According to HSE, the CH3NH3AsO2·H2O (1 0 1) surface (P21) (terminated by 2 H, with O beneath, from the bulk band edges) has a VBM depth below vacuum of 5.38 eV. At the HSE level, the (110) surface of Ca4Mg[B4O6(OH)6](CO3)2 (C2/m) (ending in O over H, from the bulk band edges) shows a VBM depth below vacuum of 6.97 eV. At the r²SCAN level, the MgScRhO4 (1 1 0) surface (Imma) (terminated by a half-occupied layer of Mg, with 2 O beneath, from the bulk band edges) shows a VBM depth below vacuum of 4.34 eV. According to HSE, the MgSnF4 (1 1 1) surface (P-1) (SnF-terminated, with F beneath, from the bulk band edges) has a VBM depth below vacuum of 6.42 eV. At the HSE level, the ScNbIr2Sb2 (0 1 0) surface (Pmn21) (ScSb-terminated, with Ir beneath, from the bulk band edges) shows a VBM depth below vacuum of 4.02 eV. According to HSE, the (10-11) surface plane of nowackiite (Cu6Zn3As4S12) (S-terminated, with Cu and Zn beneath, from the bulk band edges) has a VBM depth below vacuum of 6.28 eV. According to r²SCAN, the LiLa2HO3 (1 0 1) surface (Immm) (terminated by a half-occupied layer of LiO, with O beneath, from the bulk band edges) has a VBM depth below vacuum of 4.63 eV. At the r²SCAN+rVV10 level, the C18H12F4MnN2O6 (1 -1 0) surface (P-1) (terminated by a half-occupied layer of H, with H, 2 O (out of CO2), F (out of CF), C (out of CH) and C beneath, from the bulk band edges) shows a VBM depth below vacuum of 4.95 eV. According to HSE, the strontium monofluorophosphate (1 0 2) surface (P21/c) (terminated by F (out of SrPO2F), with SrPO2 (out of SrPO2F) and O beneath, from the bulk band edges) has a VBM depth below vacuum of 8.11 eV. At the HSE level, the MgZn7O8 (21-30) surface (P3m1) (terminated by a half-occupied layer of Zn2O2, with a half-occupied layer of Zn2O2, a half-occupied layer of Zn2O2, MgO (out of MgZnO2) and Zn2O2 beneath, from the bulk band edges) shows a VBM depth below vacuum of 7.07 eV. According to r²SCAN, the Ca4Ru2O9 (1 0 -1) surface (P21/c) (terminated by a half-occupied layer of O, with Ca2O0.5 (out of Ca3O), O, 3 O, CaRu2, 3 O and O beneath, from the bulk band edges) has a VBM depth below vacuum of 4.17 eV. According to HSE, the (100) surface of Rb2NaMnO4 (P21/m) (ending in Na over 2 O, from the bulk band edges) has a VBM depth below vacuum of 4.61 eV.